## 3R-NbS2 (R3m), nanosheet, 2-layer stack
PBE+D3(BJ) results
cleavage energy Ecl: 0.57 J/m2

## GaAlAs2 (P3m1), Zn substituting for Al (site 3 of 3), 1 in 9
rSCAN results
remark: doubtful: it includes the strain energy of another functional's geometry
energy of substitution: 1.33 eV